First-principles data

We ran vdW-DF-C09 on YLuSc$_{2}$In$_{2}$O (Cmcm, No. 63) (remark: doubtful: it includes the strain energy of another functional's geometry) and found that its ΔH$_{mix}$ relative to Y$_{2}$Sc$_{2}$In$_{2}$O (I4/mmm) and Lu$_{2}$Sc$_{2}$In$_{2}$O (I4/mmm) is 1.459 meV atom⁻¹.